DFT results

Calculations on the displacement of one H2O from [Mn(HO2)(H2O)5]²⁺(aq) by HO2⁻(aq) to form [Mn(HO2)2(H2O)4]⁺(aq) (ligand, in any protonation state: peroxide) with ωB97M-V/SMD//B3LYP-D4 with no outer waters (remark: this method missed its lab check; the method's mean absolute error on like measurements is 8.1 log units; spin-contaminated) yield a log₁₀ K_bind (25 °C) of 18.3 and a ΔrG° at 25 °C of -104.4 kJ mol⁻¹.
Calculations on the displacement of 3 H2O from aqueous [Zn(H2O)6]²⁺ by C6H5O7³⁻ to form [Zn(C6H5O7)(H2O)3]⁻ (ligand, in any protonation state: citrate) with r2SCAN-D4/SMD//B3LYP-D4 with no outer waters (remark: the same calculation in ωB97M-V/SMD missed its lab check; the method's mean absolute error on like measurements is 8.8 log units) yield a log₁₀ K_bind (25 °C) of 19.7.
Calculations on the displacement of one H2O from [In(HO2)(H2O)5]²⁺(aq) by HO2⁻(aq) to form [In(HO2)2(H2O)4]⁺(aq) (ligand, in any protonation state: peroxide) with r2SCAN-D4/SMD//B3LYP-D4 with 12 explicit outer waters (remark: the same calculation in ωB97M-V/SMD missed its lab check; the method's mean absolute error on like measurements is 1.9 log units; a structure keeps a stray imaginary mode) yield a log₁₀ K_bind (25 °C) of 2.2.
With LC-ωPBE-D3(BJ)/SMD//B3LYP-D4 with no outer waters, we obtain for inner-sphere complex formation in water ([Co(H2O)6]³⁺ + F⁻ ⇌ [CoF(H2O)5]²⁺ + H2O) (remark: the same calculation in ωB97M-V/SMD missed its lab check; the method's mean absolute error on like measurements is 8.8 log units) a log₁₀ K_bind (25 °C) of 21.7.
With ωB97M-V/C-PCM//B3LYP-D4 with no outer waters, we obtain for the aqueous equilibrium [Ni(C2O4)(H2O)4] + C2O4²⁻ ⇌ [Ni(C2O4)2(H2O)2]²⁻ + 2 H2O (ligand, in any protonation state: oxalate) (remark: the same calculation in ωB97M-V/SMD missed its lab check) a log₁₀ K_bind (25 °C) of 14.3.
Calculations on the complexation equilibrium [PtCl5(H2O)]⁻(aq) + Cl⁻(aq) ⇌ [PtCl6]²⁻(aq) + H2O with DLPNO-CCSD(T)/CBS//B3LYP-D4 plus ωB97M-V/SMD solvation with no outer waters (remark: the same calculation in ωB97M-V/SMD missed its lab check; the method's mean absolute error on like measurements is 9.5 log units) yield a log₁₀ K_bind (25 °C) of 10.3.
With ωB97M-V/C-PCM//B3LYP-D4 with no outer waters, we obtain for C2H3N3 binding to [Ni(H2O)6]²⁺ in water (giving [Ni(C2H3N3)(H2O)5]²⁺ + H2O) (ligand, in any protonation state: 1,2,4-triazole) (remark: the same calculation in ωB97M-V/SMD missed its lab check) a log₁₀ K_bind (25 °C) of 4.3.
With ωB97M-V/SMD//B3LYP-D4 with no outer waters, we obtain for the ligand-exchange equilibrium [Ru(H2O)6]³⁺ + C5H10NO2S⁻ ⇄ [Ru(C5H10NO2S)(H2O)3]²⁺ + 3 H2O in aqueous medium (ligand, in any protonation state: L-methioninate) (remark: this method missed its lab check; the method's mean absolute error on like measurements is 8.1 log units) a log₁₀ K_bind (25 °C) of 37.3 and a ΔrG° at 25 °C of -212.8 kJ mol⁻¹.
With r2SCAN-D4/SMD//B3LYP-D4 with no outer waters, we obtain for the aqueous complexation of the [Fe(NO3)2(H2O)4]⁺ cation by the NO3⁻ anion to produce [Fe(NO3)3(H2O)2] + 2 H2O (ligand, in any protonation state: nitrate) (remark: the same calculation in ωB97M-V/SMD missed its lab check; the method's mean absolute error on like measurements is 8.8 log units) a log₁₀ K_bind (25 °C) of 7.5.
With r2SCAN-D4/SMD//B3LYP-D4 with 12 explicit outer waters, we obtain for [Zn(H2O)6]²⁺ + S2O3²⁻ = [Zn(S2O3)(H2O)5] + H2O (aqueous) (ligand, in any protonation state: thiosulfate) (remark: the same calculation in ωB97M-V/SMD missed its lab check; the method's mean absolute error on like measurements is 1.9 log units) a log₁₀ K_bind (25 °C) of 4.0.
With r2SCAN-D4/SMD//B3LYP-D4 with no outer waters, we obtain for the reaction [Cu(H2O)6]²⁺ + Br⁻ ⇌ [CuBr(H2O)4]⁺ + 2 H2O in aqueous solution (remark: the same calculation in ωB97M-V/SMD missed its lab check; the method's mean absolute error on like measurements is 8.8 log units) a log₁₀ K_bind (25 °C) of 10.8.
Calculations on the aqueous equilibrium [Al(H2O)6]³⁺ + C2H4NO2⁻ ⇌ [Al(C2H5NO2)(OH)(H2O)4]²⁺ + H2O (ligand, in any protonation state: glycinate) with ωB97M-V/SMD//B3LYP-D4 with 12 explicit outer waters plus a DLPNO-CCSD(T) correction found without them (remark: the same calculation in ωB97M-V/SMD missed its lab check; the method's mean absolute error on like measurements is 2.3 log units) yield a log₁₀ K_bind (25 °C) of 6.3.
Calculations on the reaction [Sr(H2O)9]²⁺ + C5H7O2⁻ ⇌ [Sr(C5H7O2)(H2O)6]⁺ + 3 H2O in aqueous solution (ligand, in any protonation state: acetylacetonate) with r2SCAN-D4/SMD//B3LYP-D4 with no outer waters (remark: the same calculation in ωB97M-V/SMD missed its lab check; the method's mean absolute error on like measurements is 8.8 log units) yield a log₁₀ K_bind (25 °C) of 7.3.
With PBE0-D3(BJ)/SMD//B3LYP-D4 with 12 explicit outer waters, we obtain for NH3 binding to [Pd(NH3)3(H2O)]²⁺ in water (giving [Pd(NH3)4]²⁺ + H2O) (remark: the same calculation in ωB97M-V/SMD missed its lab check; the method's mean absolute error on like measurements is 2.2 log units; a structure keeps a stray imaginary mode) a log₁₀ K_bind (25 °C) of 6.2.
With PBE0-D3(BJ)/SMD//B3LYP-D4 with no outer waters, we obtain for the aqueous equilibrium [Co(H2O)6]²⁺ + P2O7⁴⁻ ⇌ [Co(P2O7)(H2O)4]²⁻ + 2 H2O (ligand, in any protonation state: pyrophosphate) (remark: the same calculation in ωB97M-V/SMD missed its lab check; the method's mean absolute error on like measurements is 8.8 log units) a log₁₀ K_bind (25 °C) of 28.4.
Calculations on the reaction [Cd(H2O)7]²⁺ + C3H3N2⁻ ⇌ [Cd(C3H4N2)(OH)(H2O)4]⁺ + 2 H2O in aqueous solution (ligand, in any protonation state: imidazole) with LC-ωPBE-D3(BJ)/SMD//B3LYP-D4 with no outer waters (remark: the same calculation in ωB97M-V/SMD missed its lab check; the method's mean absolute error on like measurements is 8.8 log units) yield a log₁₀ K_bind (25 °C) of 14.8.
With PBE0-D3(BJ)/SMD//B3LYP-D4 with 12 explicit outer waters, we obtain for the reaction [CeF2(H2O)6]²⁺(aq) + F⁻(aq) ⇌ [CeF3(H2O)5]⁺(aq) + H2O (remark: the same calculation in ωB97M-V/SMD missed its lab check; the method's mean absolute error on like measurements is 2.2 log units) a log₁₀ K_bind (25 °C) of 7.4.
With ωB97M-V/SMD//B3LYP-D4 with no outer waters, we obtain for the formation of [Ce(SO4)(H2O)7]⁺ and H2O from [Ce(H2O)8]³⁺ and SO4²⁻ in aqueous solution (ligand, in any protonation state: sulfate) (remark: this method missed its lab check; the method's mean absolute error on like measurements is 8.1 log units) a log₁₀ K_bind (25 °C) of 10.6 and a ΔrG° at 25 °C of -60.7 kJ mol⁻¹.
With ωB97M-V/SMD//B3LYP-D4 with no outer waters, we obtain for the displacement of one H2O from [Mg(H2O)6]²⁺(aq) by H2PO4⁻(aq) to form [Mg(H2PO4)(H2O)5]⁺(aq) (ligand, in any protonation state: phosphate) (remark: this method missed its lab check; the method's mean absolute error on like measurements is 8.1 log units) a log₁₀ K_bind (25 °C) of 4.0 and a ΔrG° at 25 °C of -23.0 kJ mol⁻¹.
Calculations on inner-sphere complex formation in water ([Mn(H2O)6]³⁺ + Cl⁻ ⇌ [MnCl(H2O)5]²⁺ + H2O) with ωB97M-V/C-PCM//B3LYP-D4 with no outer waters (remark: the same calculation in ωB97M-V/SMD missed its lab check) yield a log₁₀ K_bind (25 °C) of 19.2.
Calculations on F⁻ binding to [GaF2(H2O)4]⁺ in water (giving [GaF3(H2O)3] + H2O) with r2SCAN-D4/SMD//B3LYP-D4 with no outer waters (remark: the same calculation in ωB97M-V/SMD missed its lab check; the method's mean absolute error on like measurements is 8.8 log units) yield a log₁₀ K_bind (25 °C) of 18.3.
With r2SCAN-D4/SMD//B3LYP-D4 with no outer waters, we obtain for the reaction [Fe(CN)2(H2O)4]⁺ + CN⁻ ⇌ [Fe(CN)3(H2O)3] + H2O in water (ligand, in any protonation state: cyanide) (remark: the same calculation in ωB97M-V/SMD missed its lab check; the method's mean absolute error on like measurements is 8.8 log units) a log₁₀ K_bind (25 °C) of 22.6.
With PBE0-D3(BJ)/SMD//B3LYP-D4 with 12 explicit outer waters, we obtain for the aqueous binding of C6H4O2²⁻ to [Mn(H2O)6]²⁺ yielding [Mn(C6H4O2)(H2O)4] + 2 H2O (ligand, in any protonation state: catecholate) (remark: the same calculation in ωB97M-V/SMD missed its lab check; the method's mean absolute error on like measurements is 2.2 log units) a log₁₀ K_bind (25 °C) of 12.5.
With ωB97M-V/SMD//B3LYP-D4 with 12 explicit outer waters, we obtain for the aqueous equilibrium [Ga(H2O)6]³⁺ + C3H6NO2⁻ ⇌ [Ga(C3H7NO2)(OH)(H2O)4]²⁺ + H2O (ligand, in any protonation state: β-alaninate) (remark: this method missed its lab check; the method's mean absolute error on like measurements is 1.8 log units) a log₁₀ K_bind (25 °C) of 8.1 and a ΔrG° at 25 °C of -46.0 kJ mol⁻¹.
With ωB97M-V/SMD//B3LYP-D4 with no outer waters, we obtain for the aqueous equilibrium [LaF4(H2O)3]⁻ + F⁻ ⇌ [LaF5]²⁻ + 3 H2O (remark: this method missed its lab check; the method's mean absolute error on like measurements is 8.1 log units) a log₁₀ K_bind (25 °C) of 11.0 and a ΔrG° at 25 °C of -62.7 kJ mol⁻¹.
With r2SCAN-D4/SMD//B3LYP-D4 with 12 explicit outer waters, we obtain for the reaction [Ni(H3SiO4)(H2O)5]⁺ + H3SiO4⁻ ⇌ [Ni(H3SiO4)2(H2O)4] + H2O in water (ligand, in any protonation state: silicate) (remark: the same calculation in ωB97M-V/SMD missed its lab check; the method's mean absolute error on like measurements is 1.9 log units) a log₁₀ K_bind (25 °C) of 0.4.
With r2SCAN-D4/SMD//B3LYP-D4 with 12 explicit outer waters, we obtain for the aqueous equilibrium [Mn(NH3)2(H2O)4]²⁺ + NH3 ⇌ [Mn(NH3)3(H2O)3]²⁺ + H2O (remark: the same calculation in ωB97M-V/SMD missed its lab check; the method's mean absolute error on like measurements is 1.9 log units) a log₁₀ K_bind (25 °C) of 1.4.
With PBE0-D3(BJ)/SMD//B3LYP-D4 with no outer waters, we obtain for F⁻ binding to [SnF3(H2O)3]⁺ in water (giving [SnF4(H2O)2] + H2O) (remark: the same calculation in ωB97M-V/SMD missed its lab check; the method's mean absolute error on like measurements is 8.8 log units) a log₁₀ K_bind (25 °C) of 24.5.
With PBE0-D3(BJ)/SMD//B3LYP-D4 with no outer waters, we obtain for the complex formation step C3H3NS + [Ru(H2O)6]³⁺ ⇌ [Ru(C3H3NS)(H2O)5]³⁺ + H2O in aqueous medium (ligand, in any protonation state: thiazole) (remark: the same calculation in ωB97M-V/SMD missed its lab check; the method's mean absolute error on like measurements is 8.8 log units) a log₁₀ K_bind (25 °C) of 8.0.
With PBE0-D3(BJ)/SMD//B3LYP-D4 with no outer waters, we obtain for inner-sphere complex formation in water ([V(H2O)6]³⁺ + Cl⁻ ⇌ [VCl(H2O)5]²⁺ + H2O) (remark: the same calculation in ωB97M-V/SMD missed its lab check; the method's mean absolute error on like measurements is 8.8 log units) a log₁₀ K_bind (25 °C) of 12.1.
With PBE0-D3(BJ)/SMD//B3LYP-D4 with no outer waters, we obtain for the displacement of one H2O from [Cu(H2O)6]²⁺(aq) by C7H5O2⁻(aq) to form [Cu(C7H5O2)(H2O)5]⁺(aq) (ligand, in any protonation state: benzoate) (remark: the same calculation in ωB97M-V/SMD missed its lab check; the method's mean absolute error on like measurements is 8.8 log units) a log₁₀ K_bind (25 °C) of 10.0.
With LC-ωPBE-D3(BJ)/SMD//B3LYP-D4 with no outer waters, we obtain for the displacement of one H2O from [Co(H2O)6]²⁺(aq) by H2NSO3⁻(aq) to form [Co(H2NSO3)(H2O)5]⁺(aq) (ligand, in any protonation state: sulfamate) (remark: the same calculation in ωB97M-V/SMD missed its lab check; the method's mean absolute error on like measurements is 8.8 log units) a log₁₀ K_bind (25 °C) of 3.1.